Computed values

CF2C(O)O_ads on copper (111)
functional: rev-vdW-DF2
nearest surface Cu distance from adsorbate O: 2.00 angstrom
nearest surface Cu distance from adsorbate C: 2.04 angstrom
internal O-C bond length of the adsorbate: 1.27 angstrom
d_C–C of the adsorbed species: 1.53 angstrom
longest C-F bond length in the adsorbate: 1.37 angstrom